DFT results

At the DFT-PBEsol level, PtNi2Cu2Al5 in P4mm shows a formation enthalpy of -0.54 eV per atom.